Simulation summary

baddeleyite-type hafnium dioxide, point defect Ti_i, charge 0, atom: O with 1 Ti at 2.06 Å and 3 Hf at 2.09 to 2.16 Å, 2.1 Å from the defect by r2SCAN (remark: the ground state's spin is unsure) -> QTAIM atomic charge of O in the ground state -1.33 e, O Bader charge variation ΔQ with respect to the perfect lattice -0.04 e
alpha-cristobalite SiO2 (101) surface carrying 4.9 × 10¹⁴ single silanols/cm², band of the torsion of OH bonded to Si (one mode per cell) at the reacting site before the step O-HfI3* + H → O-HfI2* + HI (earlier: HfI4 binds at O-H and loses I as HI), A_cell = 1.6 nm² by r²SCAN+rVV10 (remark: such values missed their lab check in r2SCAN+rVV10) -> harmonic vibrational frequency 458 cm-1, harmonic frequency with H replaced by D 328 cm-1
wet-etch step in which aqueous F⁻ breaks the Si-O bond of the SiO2 cluster model Si(OSiH3)(OH)2-OSiH3, 4 additional explicit water molecules, 1 M etchant, associative mechanism by r²SCAN-D4/SMD//B3LYP-D4 (remark: this method missed its lab check) -> Gibbs energy of activation at 25 °C taken as the largest increase from the reactants or any preceding minimum 50.0 kJ mol⁻¹, log10 k (Eyring, per bond, k in s⁻¹, 25 °C, 1 M etchant) 4.0
diffusion of the interstitial H in bulk IrAl by PBEsol (remark: the same calculation in r2SCAN missed its lab check) -> migration barrier Em 0.56 eV
titanium (Ti) [P63/mmc], substitutional Ca solute on the Ti site at the (0001) deformation fault (I2) by PBEsol on r²SCAN geometries (remark: not checked against measurements) -> segregation energy at the site closest to the fault plane (negative = bound) -0.131 eV
amorphous indium-zinc oxide (1:2 In:Zn), O atom (bonded to 1 In and 3 Zn; to 1 In and 4 Zn without the defect; 3.54 Å from the defect) at an O vacancy holding one H (charge +1; as H on metal; the missing O was bonded to 4 Zn; nearest metals Zn at 1.9 Å, Zn at 1.9 Å, Zn at 2.4 Å, Zn at 3.1 Å and Zn at 3.2 Å) by r2SCAN (remark: such values missed their lab check; a learned potential made the glass) -> ¹⁷O QCC (C_Q) -2.31 MHz, asymmetry parameter of the nuclear quadrupole interaction 0.25
4H-carborundum, Cl_C–P_C pair, 4H polytype, charge 0, Cs symmetry, atom: the defect's P, with 4 Si as neighbours by r2SCAN -> single-atom spring constant k_max along the stiffest direction with all other atoms clamped 31.9 eV/Å², self-force constant along the middle principal axis with the rest of the lattice frozen 28.6 eV/Å², on-site IFC (softest axis, other atoms fixed) 20.3 eV/Å²
HfSiO4 with an amorphous structure, reaction Hf-O + H2S → Hf-SH + H-O of one molecule with one Hf-O bond, for one 2.09 Å Hf–O bond chosen for its low-energy transition state, attacked Hf coordinated by 6 O, leaving O by 3 Hf, Hf–O–Hf angles 97° and 151° to that bond by r²SCAN+rVV10 (remark: this method missed its lab check on reaction energies; a learned potential made the glass; other bonds change too; the search is unsure in glasses with a metal; the attacked bond doesn't fully break) -> reaction energy relative to the gas-phase molecule and the pristine glass (negative = exothermic) -0.38 eV
clean monoclinic ZrO2(-111) surface, band of the Hf-O stretch of O bonded to Hf and two Zr (mixed with the skeletal bend at Zr bonded to seven O; one mode per cell) at the reacting site before the step HfCl3* → HfCl2* + Cl* (earlier: HfCl4 dissociates at its bond to Cl), A_cell = 1.3 nm² by PBEsol (remark: not checked against measurements) -> IR intensity per cell with the field normal to the surface 100 km/mol
adsorbed H atom on the Si-terminated Mo3Si(110) surface precovered with 3.0 CO/nm², lateral cell area: 1.35 nm² by optB88-vdW//rev-vdW-DF2 (remark: the same calculation in rev-vdW-DF2 missed its lab check on clean surfaces) -> E_form (ref. H2(g)) -0.05 eV, shift in adsorption energy vs. the clean surface (positive if weaker) -0.02 eV
C [Fd-3m], Se on C's site, charge -1, spin 1/2, about Cs symmetry, nucleus: C with 4 C at 1.53 to 1.59 Å, 2.7 Å from the atom with the most spin, mean of 2 alike by HSE06 (remark: this charge is never the stable one; probably depends on the cell's size) -> ¹³C hyperfine A-tensor eigenvalue closest to zero 70.9 MHz, ¹³C hyperfine principal value A2 (intermediate in magnitude) 71.5 MHz, largest-magnitude principal value of the ¹³C hyperfine tensor 72.4 MHz, core contribution to A_iso(¹³C) 1.60 MHz
bare Ru(0001), band of the C-O stretch of O bonded to C and Ru (the lower in wavenumber of 2 such; one mode per cell) at the reacting site after the step W(CO)6 → W(CO)5* + CO*, 1.0 nm² cell by PBEsol (remark: not checked against measurements; the product may have lower forms) -> IR intensity per cell with the field normal to the surface 1.7 km/mol
β-gallia, Ca_Ga–Ti_Ga pair, charge 0, on the Ga site with 6 O at 1.94 to 2.07 Å, atom: O with 1 Ti at 1.81 Å, 1 Ga at 1.85 Å and 1 Ca at 2.26 Å, 1.8 Å from the defect by HSE06 ΔSCF on r²SCAN geometries (remark: such values missed their lab check) -> O 1s XPS chemical shift vs. the equivalent site in the defect-free crystal 0.10 eV, O 1s core-level binding energy shift relative to the average over O sites in the perfect crystal -0.13 eV
GaSb [F-43m], recoiling Ga atom, bonded to 4 Sb, 144-atom cell at 0 K, kicked along [0.27 -0.77 1], 48° from pointing at a bonded neighbour, on a line that passes 1.1 Å from the Ga atom 4.2 Å ahead, one trajectory after a recoil of 7.57 eV by RPBE on r²SCAN geometries (remark: not checked against measurements) -> stored defect energy after relaxation 3.14 eV
cubic indium sesquioxide, Zn_In–H_i pair, 6-coordinate In site, mean In–O bond length 2.19 Å, spin-only moments 1 μB (charge +1) and 0 μB (charge 0), charge 0 in a higher-lying local minimum by HSE06 (remark: the host also self-traps holes; from an extrapolated curve; such barriers missed their lab check, and real ones can be far lower) -> classical activation energy for hole capture at charge 0, from the CC diagram 0.02 eV, hole capture barrier from Marcus theory (initial charge state 0) 0.04 eV
β-Si3N4(0001) with NH2 and NH coverages of 6.0 and 6.0 nm⁻², band of the symmetric N-H stretch of weakly hydrogen-bonded NH2 bonded to Si (2 modes per cell) at the reacting site after the step N-H* + SiPh(OMe)3 → N-SiPh(OMe)2* + MeOH, A_cell = 1.5 nm² by r²SCAN+rVV10 (remark: such values missed their lab check in r2SCAN+rVV10; the product may have lower forms; rough for a hydrogen-bonded group) -> Morse-estimated fundamental ν01 3316 cm-1
outward diffusion of H at the Al/Rh-terminated RhAl(110) surface, the most weakly bound atom of an adsorbed layer of 10.6 H atoms/nm² (8 per cell), with the others left on the surface, from its most stable site 2.15 to 4.3 Å deep to that up to 2.15 Å deep by rev-vdW-DF2 (remark: not checked against measurements; not the effective barrier, as the route passes a lower minimum that would trap the atom) -> ETS − EIS without zero-point energy 0.20 eV
reaction Sc(Me-amd)Cp2* → Sc(CH3NC(CH3)NCH2)Cp2* + H* on Al/Sc-terminated Al3Sc(111) precovered with 2.0 Me-amd per nm², 2.03 nm² cell, Me-amd: N,N'-dimethylacetamidinate by harmonic transition-state theory on r²SCAN+rVV10//rev-vdW-DF2 (remark: the same calculation in rev-vdW-DF2 missed its lab check on clean surfaces' barriers; may be too fast, as any rise to the separated fragments isn't counted) -> log10(kf/s⁻¹) at 200 °C -1.5, log10(kf/s⁻¹) at 300 °C 0.9, log10(kf/s⁻¹) at 400 °C 2.6, decadic logarithm of the reactive sticking coefficient at 300 °C in the absence of blocking by the layer -10.3
wurtzite Al0.75Sc0.25N with As on 2.08% of the anion sites, stress-free, one quasi-random Al36Sc12N47As cell, uniform polarization reversal through the layered hexagonal structure by r2SCAN (remark: the same calculation in r2SCAN+rVV10 missed its lab check; real films switch at far lower fields) -> intrinsic coercive field for forward switching, from the steepest slope of the energy path 20.6 MV/cm, intrinsic Ec from the steepest slope of the path (backward) 20.1 MV/cm
elementary step *H2O2 → 2 *OH on Mo(110) in the presence of 3.6 preadsorbed PF3 species per nm², lateral cell area: 1.12 nm² by r²SCAN+rVV10//rev-vdW-DF2 (remark: the same calculation in rev-vdW-DF2 missed its lab check on clean surfaces' barriers; a lower path, on which other bonds change too, may exist; no saddle, as the path falls straight to the products; a reactant or product has no intact minimum) -> peak energy of the proposed pathway relative to the adsorbed products at infinite separation 5.90 eV, Ea,app along the proposed path (gas-phase reactant as reference) -1.11 eV
α-AlF3 (11-20), reaction Al* + 3 F* + SiI4(g) → Al vacancy + AlF2I(g) + SiFI3(g) at a top Al atom (originally bonded to 5 F), A = 1.39 nm² per surface cell by r²SCAN+rVV10 (remark: this method missed its lab check on which materials etch) -> energy change of the overall reaction per etched atom 4.03 eV
HfO2/SiO2/strained-Si0.75Ge0.25(001) stack (Si in-plane lattice parameter), Si dangling bond (backed by two Ge and one Si) with P in place of the Si (charge 0; 0.5 Å into the Si0.75Ge0.25 from the Si0.75Ge0.25/SiO2 interface at the channel's lower face; nearest its centre are P at 0.0 Å, Si at 2.3 Å and Ge at 2.3 Å) in a stack by PBEsol on HSE06 geometries (remark: atoms' shifts narrowly missed their lab check; one small model of the interface; the alloy is an ordered stand-in) -> change in Si 2p binding energy on introducing the defect (initial-state model, single atom, lower in value of 2 kinds of site 3.6 Å from the defect centre) -0.10 eV, defect-induced Si 2p XPS binding energy shift in the initial-state approximation for the one atom of the higher-valued of 2 types located 3.6 Å from the center of the defect -0.03 eV, initial-state Si 2p XPS shift produced by the defect at a single atomic site 3.7 Å from its center -0.01 eV, defect-induced Si 2p core-level binding energy shift (initial-state approximation, mean of 3 atoms at 3.8 Å from the defect centre) 0.00 eV, initial-state Si 2p XPS shift produced by the defect at a single atomic site 3.9 Å from its center 0.02 eV, initial-state O 1s XPS shift produced by the defect at a single atomic site 3.9 Å from its center -0.02 eV
B2H6 adsorbed on bare GaN(10-10), coverage 1.01 per nm², reacted: 1 of its B on 1 N, 1 of its H on 1 Ga, rearranged, and in the adsorbate 1 B-H bond opened by RPBE-D3//r²SCAN+rVV10 (remark: not checked against measurements; other products may be lower) -> reaction energy for chemisorption from the gas, with reaction at the surface (negative = exothermic) -1.82 eV
tantalum disilicide (TaSi2) [P6222], isolated 1.09 nm thick (0001) slab, 5-atomic-layer film with current flowing along [11-20] at 300 K by r2SCAN (remark: not checked against measurements) -> ballistic conductance per unit width 9.20 G₀/nm, ballistic conductance normalised to cross-sectional area 0.653 ×10¹⁵ S/m², ballistic conductance per unit area normalised by its bulk value 1.75, σ/σ_bulk (same constant τ) 1.41
cubic Y2O3 [Ia-3], N on O's site next to a vacancy of Y, charge 0, spin 1, on the Y site with 6 O at a mean 2.28 Å, about C1 symmetry, nucleus: O with 4 Y at 2.29 to 2.31 Å, 3.71 Å from the atom with the most spin by r²SCAN on HSE06 geometries -> atomic spin population (Voronoi partitioning) 0.005 electrons
HF-dosed fluorinated α-Al2O3(0001), 15.3 bridging F/nm² before dosing and 4.4 HF/nm² adsorbed, reaction HF(g) → HF(surface, split or whole), A = 1.37 nm² per surface cell by r²SCAN+rVV10 (remark: not checked against measurements; a rebuilt layer, which a real surface needn't reach) -> avg. reaction energy, zero to current coverage -0.82 eV, average reaction energy from 2.9 per nm² to this coverage -0.97 eV
an O vacancy holding one H in amorphous In-Ga-Sn-Zn oxide (In:Ga:Sn:Zn = 2:1:1:2), mean over sites by HISS (remark: a learned potential made the glass; not checked against measurements) -> ΔEr per H, empty vacancy (charge 0) + H2(g) → filled vacancy (charge +1), Fermi level at the conduction-band minimum, negative = exothermic -0.24 eV, ΔEr per H, empty vacancy (charge +2) + H2(g) → filled vacancy (charge +1), Fermi level at the conduction-band minimum, negative = exothermic -0.66 eV
interstitial oxygen in amorphous gallium zinc oxide (Ga:Zn = 2:1) by DD-PBE0 (remark: a learned potential made the glass; not checked against measurements, and a related check on crystals missed) -> standard deviation of the (0/-2) charge transition level over sites 0.20 eV, standard deviation σ of the site-resolved (0/-2) charge-state transition levels referenced to the valence-band maximum 0.31 eV
amorphous InGaZnO4 cooled from the melt at 3 K/ps, O atom (bonded to 1 In, 2 Ga and 1 Zn; 2.93 Å from the defect) at an O vacancy with one H 2.9 Å away (charge -1; as H on metal; the missing O was bonded to 3 In; the metals nearest to the vacant site are In at 1.9 Å, In at 1.9 Å, In at 2.0 Å, Zn at 2.9 Å and Ga at 3.5 Å) by LAK on r²SCAN geometries (remark: such values missed their lab check; a learned potential made the glass; metals trap two of the electrons, and in HSE06 such forms are almost never as stable as charge +1; includes a lasting rearrangement of the glass) -> ¹⁷O QCC (C_Q) 3.20 MHz
amorphous indium-gallium oxide (2:1 In:Ga), In atom (bonded to 6 O at 2.00 to 2.56 Å), non-defective cell, melt-quench realization 8 by LAK on r²SCAN geometries (remark: such values missed their lab check, which had only other elements; a learned potential made the glass) -> C_Q (e²qQ/h) of ¹¹⁵In -280 MHz
amorphous 1:1:2 indium-gallium-zinc oxide, Ga atom (with a share of the trapped electrons; neighbours O at 1.87, 1.90 and 1.90 Å; nearest metal Zn at 2.42 Å; 1.63 Å from the defect) at an O vacancy with one H 3.4 Å away (charge -1; as H on metal; the missing O was bonded to 1 Ga and 3 Zn; the metals nearest to the vacant site are Zn at 1.5 Å, Ga at 1.6 Å, Zn at 2.8 Å, Zn at 3.3 Å and Zn at 3.4 Å) by r2SCAN (remark: not checked against measurements; a learned potential made the glass; metals trap two of the electrons, and in HSE06 such forms are almost never as stable as charge +1; without the cell's charged background, about 0.2 eV higher per unit of positive charge; with the core hole its sign may differ) -> initial-state contribution to the Ga 1s binding energy shift from the average over Ga atoms in the defect-free film -0.22 eV, initial-state ΔBE(Ga 1s) vs. the same atom without the defect 0.34 eV
hafnium zirconate (HfZrO4) [Pc], La_Zr–V_O pair, polar orthorhombic phase, Hf and Zr in alternate (001) planes, charge -1, on the O site with 2 Zr at 2.04 to 2.16 Å and 1 Hf at 2.13 Å, atom: Zr with 6 O at 2.03 to 2.27 Å, 2.2 Å from the defect by HSE06 ΔSCF on r²SCAN geometries (remark: such values missed their lab check, which had only other elements) -> ΔBE(Zr 3d) vs. defect-free bulk -1.48 eV